DFT results

Formula, Symmetry, Functional, Reflectance (450 nm) [%], Reflectance (550 nm) [%], Reflectance (633 nm) [%], Reflectance (650 nm) [%]
Sc4Au2In5, P2/m, r²SCAN, 48, 52, 56, 56